Calculated properties

crystal; space group; theory; bulk modulus [GPa]
La2ZrBe4; R-3m; r²SCAN+rVV10; 57
LiCa7Fe8Te8O48; P1; r²SCAN+U; 96